Simulation summary

compound & space group & case & functional & remark & result \\
\hline
gas-phase reaction Hf(OEt)4 → HfH(OEt)3 + MeCHO & - & - & transition-state theory on r2SCAN-D4//ωB97M-V & not checked against measurements; the saddle lies below the separated products & log10 k∞ (s⁻¹) at 200 °C -9.7; log10 k∞ (s⁻¹) at 300 °C -5.8; log10 k∞ (s⁻¹) at 400 °C -3.0 \\
surface reaction SiH$_3$OH_ads → SiH$_2$OH_ads + H_ads on single-crystal Mo(321) & - & - & RPBE//rev-vdW-DF2 & it probably has a faster way to split; the top lies below the separated reactants or products & activation energy (E$_a$) relative to the adsorbed reactant state -0.01 eV; E$_{TS}$ − E(gas-phase reactant) -1.67 eV \\
transfer of the cyclo-C(CHCH$_3$)CHCHCHCH ligand from the Rh adatom of Rh(cyclo-C(CHCH$_3$)CHCHCHCH)* to the Rh(111) surface & - & - & harmonic transition-state theory on r2SCAN+rVV10//rev-vdW-DF2 & the same calculation in rev-vdW-DF2 missed its lab check on barriers; the slab's lower magnetic state isn't used & log10 k$_{fwd}$ (s⁻¹) at 200 °C 9.1; log10 k$_{fwd}$ (s⁻¹) at 300 °C 9.8; log10 k$_{fwd}$ (s⁻¹) at 400 °C 10.2; common logarithm of the rate constant of the back reaction in s⁻¹ per site, at 300 °C and unit coverages 9.8 \\
gas-phase fragmentation of the rearranged Mo(O)HCl⁺ cation to MoOCl⁺ and atomic hydrogen & - & - & ωB97M-V//ωB97X-D3(BJ) & not checked against measurements & ΔE$_{diss}$(0 K) 2.72 eV \\
amorphous oxide of In and Zn in the atomic ratio 1:1 & - & In atom (bonded to 6 O; 3.26 Å from the defect) at interstitial H (charge -1; as H on metal; nearest metals Zn at 1.7 Å, In at 1.8 Å, In at 3.1 Å, Zn at 3.1 Å and In at 3.3 Å) & r²SCAN & such values missed their lab check, which had only other elements; a learned potential made the glass; usually not the lowest form at this charge; includes a lasting rearrangement of the glass & ¹¹⁵In C_Q -182 MHz; EFG asymmetry parameter η 0.81 \\
the gas-phase dissociative electron attachment e⁻ + SnF(NH2)3 → Sn(NH2)3⁻ + F & - & - & ωB97M-V//ωB97X-D3(BJ) & not checked against measurements & thermochemical threshold at 0 K 3.03 eV \\
single Cl-for-Ni substitution 0.2 Å under the mixed Al–Ni termination of NiAl(110) & - & structural relaxation displaces chlorine from the site & rev-vdW-DF2 & this method missed its lab check on pure metals & ΔE$_{sub}$ for μ(Cl) = E(HCl gas) − ½ E(H$_2$ gas) and μ(Ni) = E(FM solid Ni) -0.37 eV; segregation energy relative to the equivalent site 4.2 Å below the surface (negative if this site is favored) -4.37 eV \\
the aqueous cleavage of the Ga-O bond of [Ga(OH)3-OSi(OH)3]⁻ (a cluster model of a silicate of Ga) by OH⁻ & - & 3 further explicit waters, etchant at 1 mol/L, hydrolysis & ωB97M-V/SMD//B3LYP-D4 & this method missed its lab check; continuum solvation is poor at so high a charge; includes the metal's uptake of water; the metal may hold too few waters; forms with a further bridge, which can be much lower, were left out & G(reactant complex) − G(separated reactants) at 25 °C -4.7 kJ mol⁻¹; ΔG$_{TS}$ relative to the free reactants for Ga–O bond scission at 25 °C 30.6 kJ mol⁻¹; relative Gibbs energy of the post-reaction complex (25 °C, separated reactants as zero) 13.1 kJ mol⁻¹ \\
bimolecular gas-phase addition step BCl$_3$ + MoOCl$_4$ → Mo(BCl$_2$O)Cl$_5$ & - & - & PBE0-D3(BJ)//ωB97X-D3(BJ) & not checked against measurements & singlet TS enthalpy at 298 K with respect to the isolated reactants (step 1 of 2) 49.9 kJ mol⁻¹ \\
beta-Ga$_2$O$_3$ & C2/m & antimony incorporated on the gallium sublattice (SbGa), octahedral Ga position, charge q = 0, defect density 1e20 cm⁻³ & PBEsol (partly with r2SCAN force constants) + T-matrix and Boltzmann transport & the same calculation in r2SCAN missed its lab check & mean phonon-defect scattering rate τ⁻¹ at 1.5 THz from the force-constant perturbation V$_K$ alone 16 ns⁻¹; mean phonon-defect scattering rate τ⁻¹ at 2 THz from the force-constant perturbation V$_K$ alone 95 ns⁻¹; mean phonon-defect scattering rate τ⁻¹ at 3 THz from the force-constant perturbation V$_K$ alone 69 ns⁻¹; mean phonon-defect scattering rate τ⁻¹ at 4 THz from the force-constant perturbation V$_K$ alone 73 ns⁻¹; mean phonon-defect scattering rate τ⁻¹ at 6 THz from the force-constant perturbation V$_K$ alone 68 ns⁻¹ \\
the gas-phase dissociation RuCl3(OH)⁻ → RuCl2(OH) + Cl⁻ & - & - & ωB97M-V//ωB97X-D3(BJ) & not checked against measurements; a ground state's spin is unsure & ΔE$_{diss}$(0 K) 2.85 eV \\
CH$_3$OH(a) → CH$_3$O(a) + H(a) on CoSi$_2$(110)-Co/Si & - & - & harmonic transition-state theory on rev-vdW-DF2 & this method missed its lab check on barriers & log10 k$_{fwd}$ (s⁻¹) at 200 °C 9.8; log10 k$_{fwd}$ (s⁻¹) at 300 °C 10.3; log10 k$_{fwd}$ (s⁻¹) at 400 °C 10.7; common logarithm of the rate constant of the back reaction in s⁻¹ per site, at 300 °C and unit coverages 1.3; log10 of the reactive sticking probability at 300 °C -0.7 \\